When a Si atom (bonded to 3 O and C) of intact adsorbed SiPh(OMe)3 on dehydrated a-SiO2 (strained, exposed Si sites, 1.4 free OH nm⁻²) (adsorbed at a surface density of 0.69 × 10¹⁴ per cm²) is calculated with r²SCAN ΔSCF on r²SCAN+rVV10 geometries (remark: not checked against measurements; one small patch, and a learned potential made the glass; the surface is metastable, as it has a lower form; at best metastable, as a reacted form is lower), the Si 2p3/2 binding energy shift with respect to Si bonded to 3 O and C in gaseous PhSi(OMe)3 is 1.46 eV, the initial-state part of the Si 2p3/2 shift (relative to Si bonded to 3 O and C in gaseous SiPh(OMe)3) is 2.15 eV and the final-state (screening) part of the Si 2p3/2 shift (relative to Si bonded to 3 O and C in gaseous SiPh(OMe)3) is -0.69 eV.
We ran r²SCAN molecular dynamics on the C recoil in silicon carbide (space group P6_3mc) (single 51.4 eV recoil event, 4H structure, one of the nonequivalent lattice sites, 4-fold coordinated by Si, 192-atom simulation cell, T = 0 K, initial velocity along [0.45 0.55 -1 0.12] at 26° to a nearest-neighbor direction, aimed 0.8 Å wide of the C atom 3.0 Å ahead) (remark: may depend on what counts as a vacant site) and found that its number of carbon vacancies remaining is 1 and its number of silicon vacancies remaining is 0.00.
When the first intermediate in the aqueous cleavage of the Si-Si bond of SiF3-SiF3 (a cluster model of silicon) by OH⁻ (3 further explicit waters, etchant at 1 mol/L, associative path; at this point: adduct) is calculated with ωB97M-V/SMD//B3LYP-D4, the Wiberg bond index of the Si–Si bond to the leaving group is 0.78, the IAO atomic charge at the Si centre is 1.64 e, the q_IAO(leaving Si) is 1.53 e and the Si-O Wiberg bond order (new bond) is 0.72.
We ran r2SCAN on an O vacancy near the interface of Al2O3 on In-terminated InAs(001) (1.1 Å into the amorphous Al2O3 from interface 2, the lower cation-terminated (001) face of InAs against Al2O3, at a site bonded to 2 Al + 1 In) (remark: one site in one model; shallow levels aren't counted; a lower structure may be missing) and found that its sole stable charge state within the InAs band gap is 2 e.
When an O vacancy near the interface of monoclinic-phase HfO2(001) on an amorphous SiO2 layer (2.0 Å into the a-SiO2 from interface 1) is calculated with TASK (remark: one site in one model; a metastable level in HSE06; the same calculation in HSE06 missed its lab check), the (+2/+1) charge transition level above the VBM of monoclinic HfO2 is 3.45 eV.
We ran PBEsol ΔSCF on r²SCAN+rVV10 geometries on a surface Ga atom (bonded to 3 O, and to N of the adsorbate; 1.0 Å below the adsorbate-free surface's top heavy atom) beside the adsorbed product of the step O-H* + Ta(NtBu)(NEt2)3 → O-Ta(NtBu)(NEt2)2* + HNEt2 on a-InGaZnO4 (6.9 OH/nm²) (adsorbed at a surface density of 0.86 × 10¹⁴ per cm²) (remark: its lab check passed, but had no case like this; one small patch, and a learned potential made the glass; the surface is metastable, as it has a lower form; its calibration, in a metal, may not carry over; the product may have lower forms) and found that its Ga 2p3/2 core ionization energy (relative to the vacuum level of the surface with no adsorbate, calibrated using one experimental peak) is 1121.71 eV.
When an O atom (bonded to 2 In and 1 Zn at 1.87 to 2.08 Å) in amorphous mixed oxide of indium, gallium and zinc in the atomic proportions 2:1:2 (non-defective cell, melt-quench realization 6) is calculated with LAK on r²SCAN geometries (remark: such values missed their lab check; a learned potential made the glass), the ¹⁷O NMR quadrupolar coupling parameter C_Q is 4.04 MHz.
We ran r²SCAN+rVV10//rev-vdW-DF2 on N2H4* → 2 NH2* on acac-precovered Ir(211) (1.6 acac/nm²) (1.82 nm² cell, acac: acetylacetonate) (remark: the same calculation in rev-vdW-DF2 missed its lab check on clean surfaces' barriers; the layer has a lower arrangement that the search missed; the layer rearranges into a higher form than its reference, and a lower one may exist; the search may have missed a lower arrangement of the layer; the clean surface's cell may differ in width) and found that its transition-state energy relative to that on the clean surface, both referenced to the gas phase is 0.18 eV.
We ran r²SCAN on HSE06 geometries on a Ga-on-Zr substitution adjacent to a vacancy on the O sublattice in monoclinic zirconium dioxide (charge -2, spin 1/2, on the O site with 3 Zr at a mean 2.09 Å, about C1 symmetry, nucleus: O with 4 Zr at 2.15 to 2.27 Å, 3.98 Å from the atom with the most spin) and found that its CQ(¹⁷O) is -0.56 MHz and its N↑ − N↓ in the atom's Voronoi cell is 0.032 electrons.
We ran PBEsol on r²SCAN geometries on an extra Sn atom in organosilicate glass (SiCOH) with one methyl group to three Si (charge +1, Fermi level at mid-gap, mean over cells' lowest sites) (remark: not checked against measurements; the glass is a bond-switching model) and found that its formation energy in the Sn-rich limit (bulk Sn reference) is 2.66 eV and its solution energy relative to an isolated Sn atom is -0.91 eV.
When a Si-on-As substitution adjacent to a vacancy on the Ga sublattice in cubic gallium(III) arsenide (net spin moment: 0 μB for charge 0, 1 μB for charge -1) is calculated with r2SCAN (remark: it has rearranged away from the named sites; the same atoms are lower as another defect; one charge is never the lowest (negative U)), the configuration coordinate displacement ΔQ for the 0/-1 transition is 11.54 amu^½ Å and the maximum atomic displacement between charge states 0 and -1 is 1.59 Å.
When an ordered monolayer of the phosphonic acid C11H25O4P (R-PO(OH)2 → RPO3H* + ½ H2, R = 11-hydroxyundecyl) on bare Ni(111) (3.85 molecules per nm², 1 per cell) is calculated with r²SCAN+rVV10 on rev-vdW-DF2 geometries (remark: this kind of calculation missed its lab check; such changes were mostly too negative), the work function shift relative to the uncoated surface is -1.65 eV.
When an O atom (bonded to 1 In, 1 Ga and 1 Zn; 3.54 Å from the defect) at interstitial H (charge +1; as a hydroxyl; nearest metals Ga at 2.5 Å, Zn at 2.6 Å, Zn at 2.8 Å, In at 2.9 Å and In at 2.9 Å) in amorphous mixed oxide of indium, gallium and zinc in the atomic proportions 2:3:1 is calculated with LAK on r²SCAN geometries (remark: such values missed their lab check; a learned potential made the glass), the ¹⁷O NMR quadrupolar coupling parameter C_Q is 4.85 MHz.
When the gas-phase formation of Rh(CH2CHCH2)2(CH3CH2O) and CH3CHCH2 from Rh(CH2CHCH2)3 and CH3CH2OH by protonolysis is calculated with PW6B95-D3(BJ)//ωB97X-D3(BJ) (remark: the same calculation in ωB97M-V missed its lab check on transition metals' reaction enthalpies), the enthalpy of reaction at 298 K is 55.3 kJ mol⁻¹.
When a Zn atom (bonded to 4 O at 1.92 to 2.05 Å) (the higher in coupling of 2 such) in a-Ga-Zn-O (cation ratio Ga:Zn = 1:5) (non-defective cell, melt-quench realization 6) is calculated with r²SCAN with semicore states (remark: such values missed their lab check; a learned potential made the glass), the zinc-67 quadrupolar coupling C_Q is 19.6 MHz.
When the reaction Ru(Me-amd)2(CO)2* + O* → Ru(Me-amd)(CO)2* + CH3NC(CH3)(O)NCH3* on Ru(0001) (Me-amd: N,N'-dimethylacetamidinate) is calculated with harmonic transition-state theory on optB88-vdW//rev-vdW-DF2 (remark: the same calculation in rev-vdW-DF2 missed its lab check on barriers; a ligand is bound by another atom than usual; the saddle is only one stage's, and another may be higher; the barrier may be far too high, as the path may not begin at the reactant's lowest pose; DFT didn't follow the whole path), the log₁₀(k_−1/s⁻¹), reverse step, per site with θ = 1 for each reacting adsorbate, T = 300 °C is -0.9.
We ran HISS on a vacancy on an As site with F incorporated, near the interface of Al2O3 on GaAs(001) with Ga termination (1.7 Å below interface 1 on the GaAs side, top Al2O3/cation-terminated GaAs(001) interface) (remark: one site in one model; shallow levels aren't counted; includes a wider rearrangement of the stack; its depth differs with its charge) and found that its equilibrium charge state with EF = E_VBM of GaAs is 2 e and its equilibrium charge state with EF at the conduction band edge of GaAs is -2 e.
We ran r²SCAN+rVV10//rev-vdW-DF2 on Ru(CO)5 adsorbed on H-precovered (16.1 nm⁻²) Al-terminated RuAl(100) (periodic surface cell of 1.61 square nanometres) (remark: the same calculation in rev-vdW-DF2 missed its lab check on clean surfaces) and found that its adsorbate binding energy (negative = attractive) is -3.17 eV and its adsorption energy penalty vs. the clean surface (positive = weaker binding) is -0.86 eV.
We ran r²SCAN+rVV10 on the band of the O-H stretch of OH bonded to Si (one mode per cell) at the reacting site after the step O-H* + HfCl4 → O-HfCl3* + HCl on β-phase Si3N4 (0001) surface with areal densities of 6.0 OH/nm² and 6.0 NH/nm² (slab model with a cell area of 1.5 nm²) (remark: not checked against measurements; the product may have lower forms) and found that its IR intensity per cell with the field normal to the surface is 37 km/mol.
We ran optB88-vdW//rev-vdW-DF2 on cyclo[CH(SiH2)CHCHCHCH]* -> cyclo[CH(SiH)CHCHCHCH]* + H* on Si-terminated Mo5Si3(110) (remark: the same calculation in rev-vdW-DF2 missed its lab check) and found that its activation barrier relative to the adsorbed reactant is 0.53 eV.
When the reaction SiH2Cl2(g) → SiHCl2* + H* (dissociative adsorption; SiHCl2 goes to the B atom and H to the Ge atom) at the two atoms of one dimer (bare Ge and bare B) on clean Ge(001)-2×1 (2.56 nm² cell) is calculated with rev-vdW-DF2//r²SCAN+rVV10 (remark: not checked against measurements; one fragment hasn't reached its own site; other bonds change too), the energy change on going from the separated reactants to the product is -1.44 eV.
We ran ωB97M-V//ωB97X-D3(BJ) on the gas-phase dissociation Cu(MeCp)2⁺ → Cu(MeCp)⁺ + MeCp (remark: not checked against measurements; a ground state's spin is unsure) and found that its dissociation energy D_0 is 2.60 eV.
We ran HSE06 on r²SCAN geometries on an O atom (of a hydroxyl; neighbours In at 2.06 Å (which has 6 O), In at 2.42 Å (5 O); H at 0.983 Å; 0.98 Å from the defect) at interstitial H (charge +1; as a hydroxyl; nearest metals Ga at 2.4 Å, In at 2.6 Å, Zn at 2.9 Å, In at 3.1 Å and In at 3.2 Å) in amorphous mixed oxide of indium, gallium and zinc in the atomic proportions 5:1:6 (remark: such values missed their lab check; a learned potential made the glass; the sign means little, as η is near 1) and found that its ¹⁷O NMR quadrupolar coupling parameter C_Q is 5.64 MHz and its quadrupolar asymmetry is 0.93.
When a Zn-on-Ga substitution adjacent to the H interstitial in cubic gallium(III) phosphide (charge 0, atom: Zn with 1 H at 1.89 Å and 3 P at 2.29 Å, part of the defect) is calculated with r²SCAN ΔSCF (remark: such values missed their lab check, which had only other elements; one k-point can split like atoms by about 0.3 eV), the Zn 2p binding energy minus that of zinc substituting for gallium in charge state -1 is 0.96 eV, the initial-state term of ΔEB(Zn 2p) (reference: Zn on the Ga site, defect charge -1) is 0.89 eV and the final-state component of the Zn 2p CLS (vs. Zn_Ga with q = -1) is 0.07 eV.
We ran optB86b-vdW on r²SCAN geometries on Sb diffusion by exchange with a vacancy in titanium mononitride (space group Fm-3m) (occupying the N lattice site, associated with a missing N atom) (remark: not checked against measurements) and found that its solute–vacancy binding energy (positive = attractive) is 0.24 eV.
When gaseous YH(NMe2)2 (name: bis(dimethylamido)hydridoyttrium) is calculated with ωB97M-V without VV10//ωB97X-D3(BJ), the permanent dipole moment is 1.93 D.
When P-4m2 Si3Ge with 3.8×10²⁰ Tl atoms/cm³ occupying 3.12% of the Ge positions (long-range-ordered alloy, regularly spaced neutral dopants, constrained to the pristine r2SCAN cell, no SO coupling) is calculated with LAK on r²SCAN geometries (remark: the same calculation in HSE06 missed its lab check), the computed energy gap change of the dopant-free host with an equal number of holes in a homogeneous neutralizing background is 0.007 eV, the optical effective mass m*_opt of the dopant-free host with as many holes and a uniform neutralizing background is 0.340 mₑ and the bare plasma frequency ωp of the pristine host at equal hole density in a uniform neutralising background is 1.24 eV.
We ran r2SCAN on an In atom (bonded to 5 O; to 6 O without the defect; 2.77 Å from the defect) at an O vacancy (charge +2; the missing O was bonded to 2 In, 1 Ga and 1 Zn; nearest metals In at 2.3 Å, Zn at 2.5 Å, Ga at 2.8 Å, In at 2.8 Å and Ga at 3.0 Å) in amorphous In-Ga-Zn oxide (In:Ga:Zn = 1:1:2) (remark: not checked against measurements; a learned potential made the glass; without the cell's charged background, about 0.2 eV higher per unit of positive charge; with the core hole its sign may differ) and found that its ΔEB(In 1s, initial state) with respect to the pristine-film In average is 0.09 eV and its initial-state ΔBE(In 1s) vs. the same atom without the defect is 0.17 eV.
When a Ga atom (bonded to 4 O at 1.79 to 1.88 Å) in a-Ga-Zn-O (cation ratio Ga:Zn = 5:1) (non-defective cell, melt-quench realization 3) is calculated with LAK on r²SCAN geometries (remark: such values missed their lab check; a learned potential made the glass), the ⁷¹Ga quadrupolar coupling constant C_Q is 14.6 MHz.
We ran r²SCAN+rVV10 on a single tungsten adatom at an A-type step, with its square microfacet, on Hf(0001) (remark: the adatom is metastable, as it's lower once it enters or rearranges the surface; the slab's magnetism may be an artefact) and found that its step attachment energy at the ascending step edge, relative to the terrace (negative if bound to the step) is -1.464 eV.
When an Os-on-N substitution in vanadium mononitride (space group P-6m2) is calculated with PBEsol on r²SCAN geometries (remark: not checked against measurements), the heat of solution of osmium (references: bulk Os, N2) is 11.36 eV.
When a near-interface V_Ga at HfO2/GaN(0001) (0.9 Å into GaN from interface 1, Ga-face GaN (0001) / HfO2, mixed 3 N, 1 O coordination) is calculated with HSE06 (remark: one site in one model; the defect moves or rebonds away from this site; includes a wider rearrangement of the stack; not converged with the cell's size; this method missed its lab check), the ε(+4/+3) − E_VBM, GaN is 0.79 eV, the depth of the (+4/+3) level below the GaN conduction band minimum is 2.42 eV, the thermodynamic transition level ε(+4/+3) relative to the valence band maximum of amorphous HfO2 is 1.85 eV, the E_CBM(a-HfO2) − ε(+4/+3) is 3.71 eV, the ε(+3/+2) − E_VBM, GaN is 1.86 eV and the depth of the (+3/+2) level below the GaN conduction band minimum is 1.35 eV.